{"compound": "Pd₃Hf₅", "space_group": "No. 123", "method": "r²SCAN", "remark": "without LO-TO splitting", "highest zone-center phonon [cm⁻¹]": 163}
{"compound": "TiSi₃O₈", "space_group": "No. 65", "method": "GGA-PBEsol", "remark": "without LO-TO splitting", "highest zone-center phonon [cm⁻¹]": 896}